At the RPBE//r²SCAN+rVV10 level, the reaction O-B(OEt)2* + H2O → O-B(OH)(OEt)* + EtOH (co-reactant's ligand exchange; following O-H* + B(OEt)3 → O-B(OEt)2* + EtOH; the grafted B is bonded to one O of the surface) on SiO2(101) (α-cristobalite, 4.9 single silanols/nm²) (1.63 nm² cell) (remark: not checked against measurements) shows a reactant E_ad (negative for exothermic adsorption) of -0.41 eV, a reaction energy from separated reactants to separated products of -0.08 eV, a reaction energy from separated reactants to separated products at the most favorable site found of -0.19 eV, a relative energy of the adsorbed product state before desorption (separated reactants = 0) of -0.34 eV and a desorption energy E_des of the gaseous product of 0.26 eV. According to r²SCAN+rVV10//rev-vdW-DF2, HMe-amd adsorbed on Al-terminated Ni2Al3(10-11) (HMe-amd: N,N'-dimethylacetamidine) (remark: the same calculation in rev-vdW-DF2 missed its lab check) has an E_ad (negative = bound) of -2.79 eV and a formation energy (gas-phase references: CH4, NH3, H2) of 2.36 eV. According to r2SCAN meta-GGA, tantalum diffusing by the vacancy mechanism in WC (P-6m2, hexagonal) (on W's site, paired with a vacancy of W) (remark: not checked against measurements; activation energies built on it missed their lab check) has a migration energy in the (001) plane of 3.98 eV, an upper bound on the migration barrier for three-dimensional diffusion of 4.09 eV and an E_saddle,max (solute hops) − E_min (solute–vacancy pair) of 3.17 eV. According to r²SCAN with HSE06 band edges, Ce on Si's site in zinc-blende GeSi (F-43m) (with the pure elements as reservoirs) (remark: not converged with the cell's size; not checked against measurements) has a q minimizing the formation energy E_f(q) at E_F = E_g/2 above the VBM of 0.00 e. According to HISS, nitrogen on the oxygen site near the interface of SiO2 on polar-face GaN (6.0 Å into the amorphous SiO2 from interface 2, the N face, (000-1), of GaN against SiO2, at a site bonded to 2 Si, Fermi level at the VBM of GaN, against N2 molecules and O2 molecules) (remark: one site in one model; not checked against measurements) has a formation energy, charge state +1 of 4.49 eV, a formation energy, charge state 0 of 5.31 eV and a formation energy, charge state -1 of 8.68 eV. At the HSE06 on r²SCAN geometries level, an O atom (bonded to 2 In and 2 Zn at 2.00 to 2.23 Å) in amorphous In-Zn-O with In:Zn = 1:1 (defect-free, quenched sample 6) (remark: such values missed their lab check; a learned potential made the glass) shows a nuclear quadrupole coupling constant C_Q of ¹⁷O of -1.68 MHz. According to a mean-field microkinetic model on optB88-vdW//rev-vdW-DF2 (worse than guessing on published processes), thermally activated (plasma-free) ALD of CoSi2 on CoSi2(110) exposing both Co and Si, half-cycles in the order CoH(PF3)4, SiH4 (doses: 10 Pa for 2 s then 100 Pa for 10 s, with 5 s purges) (remark: this model missed its lab check; growth from the precursor alone may be false; some by-products' volatility is assumed; no growth of CoSi2, with solid SiP favoured; that may be false, as this functional puts deposition too far uphill) has a net Co GPC at 100 °C of 0.00 atoms/nm², a net Si GPC at 100 °C of 0.00 atoms/nm², a net Co GPC at 200 °C of 0.00 atoms/nm² and a net Si GPC at 200 °C of 0.0053 atoms/nm². According to r²SCAN+rVV10, an F atom (bonded to 2 In of the surface; F-surface In 2.21 to 2.30 Å) of reacted NF3 (split into NO (with O from the slab, on O) and 3 × F (on In)) on C-type (bixbyite) In2O3(111) without adsorbates (coverage 0.56 per nm²) (remark: other products may be lower) has a height h above the top non-H atom of the adsorbate-free slab of 0.1 angstrom. At the r2SCAN meta-GGA level, a zinc substitutional on yttrium in C-type Y2O3 (on the Y site with 6 O neighbours at a mean 2.28 Å, net spin 2 μB at charge +1 and 1 μB at charge 0) (remark: the same atoms are lower as another defect; this method missed its lab check) shows a donor level (1+/0) above E_v of 0.20 eV and a donor level (1+/0) below E_c of 4.47 eV. At the r²SCAN+rVV10 level, an O vacancy near the interface of HfO2 on Ga-terminated GaAs(001) (0.1 Å into the GaAs from interface 1, the upper cation-terminated (001) face of GaAs against HfO2, total charge 0, reaction: the O vacancy + H2 → 2 H on its cations) (remark: one path at one site in one model; the products have a lower arrangement; not checked against measurements) shows a formation energy of the final state from the neutral site and gas-phase H2 of 0.60 eV. At the HSE06 on r²SCAN geometries level, Cr_Si at a 30° Si-core Shockley partial on the (0001) basal plane of SiC (P6_3mc, hexagonal) (4H polytype, Burgers vector 1/3⟨1-100⟩, line along ⟨11-20⟩, glide plane (0001), core structure: glide set, with its core atoms paired along the line, one defect per 12.3 Å of line) (remark: the same calculation in r2SCAN missed its lab check in Si) shows a defect–dislocation binding energy for q = 0, positive for attraction of 0.43 eV, a defect–dislocation binding energy for q = +1, positive for attraction of 1.40 eV and a defect–dislocation binding energy for q = -1, positive for attraction of 0.96 eV. According to r²SCAN-D4//rev-vdW-DF2, solid Al(hmds)2(C7H13N)H (C7H13N has SMILES C1CN2CCC1CC2) (molecular crystal, space group P-1, 2 formula units per primitive cell, hypothetical packing copied from the Ga analogue) (remark: the same calculation in rev-vdW-DF2 missed its lab check on differences between like compounds) has a sublimation energy at 0 K without ZPE of 129.5 kJ/mol, a ΔH_sub(298 K) of 127.0 kJ/mol and a D4 dispersion correction to the static sublimation energy of 91.2 kJ/mol.